Calculated properties

r2SCAN gives ZrCuSi (Pnma) (r2SCAN structure, axes b < a < c) a ballistic-limit conductance per cross-sectional area, current crossing the (111) plane of 0.368 ×10¹⁵ S/m².
r2SCAN gives Ti3O (P312) (cell and coordinates from the r²SCAN meta-GGA) a ballistic-limit conductance per cross-sectional area, current crossing the (0001) plane of 0.247 ×10¹⁵ S/m², a ballistic-limit conductance per cross-sectional area, current crossing the (10-10) plane of 0.173 ×10¹⁵ S/m², a ballistic-limit conductance per cross-sectional area, current crossing the (11-20) plane of 0.177 ×10¹⁵ S/m² and a ballistic-limit conductance per cross-sectional area, current crossing the (10-11) plane of 0.191 ×10¹⁵ S/m².